DFT results

Q: What does r²SCAN+rVV10 give for P63/mmc YSF (0001) covered by P42/nmc Zn3P2 (101)?
A: The work of separation per unit area is 0.66 J m-2, the shortest film–substrate distance is 1.97 Å and the interface dipole is -0.74 eV.

Q: What does a dielectric-dependent hybrid with spin–orbit coupling give for the SrSnO3/KTa0.5Nb0.5O3 heterojunction on a (001) SrSnO3 substrate (remark: this method failed a lab check: barrier for electrons)?
A: The ΔE_c (KTa0.5Nb0.5O3 relative to SrSnO3) is -0.458 eV.

Task: estimate the r²SCAN+rVV10 with HSE06 band edges result for a Cmce Bi2TeO6 (110)/Cmcm InI (111) junction.
Answer: ΔE_v (Bi2TeO6 relative to InI) -2.26 eV and ΔE_c (Bi2TeO6 relative to InI) -0.71 eV

Q: What does r²SCAN+rVV10 give for Pbcn W2C(101) on F-43m TbNiSb(110)?
A: The shortest film–substrate distance is 1.93 Å and the interface dipole is 0.84 eV.

Task: estimate the a dielectric-dependent hybrid with spin–orbit coupling result for CaHfO3/Ba0.5Pb0.5SnO3 on CaHfO3(001).
Answer: ΔE_v (CaHfO3 relative to Ba0.5Pb0.5SnO3) -0.535 eV, calculated bandgap of CaHfO3 6.698 eV and calculated bandgap of Ba0.5Pb0.5SnO3 3.160 eV

Task: estimate the r2SCAN result for AlGaN2 (0001) with a RhTe2 overlayer.
Answer: specific interfacial energy 1.46 J m-2

Task: estimate the r²SCAN with HSE06 band edges result for In2AsP (001) with a Mo overlayer (remark: this method failed a lab check: a barrier's change between two contacts on one III–V crystal; this method failed a lab check: a barrier's change between two nitrides or other such compounds on Si or Ge).
Answer: n-type SBH -0.06 eV and p-type SBH 0.81 eV

Task: estimate the r²SCAN+rVV10 result for Pb(111) on Ti-ended Ti5Si3(0001) (Mn5Si3 structure).
Answer: interface separation energy 1.92 J m-2, work of adhesion (limited to the metal's work of cohesion) 0.93 J m-2, θ_c 0 deg and interfacial separation 1.55 Å